| Compound | Functional | Total energy change from the initial state [eV] |
|---|---|---|
| Si: the Si(001) surface with 3 Ge and 2 H added, and 1 Si removed, structure c7f725 | PBEsol | 0.68 |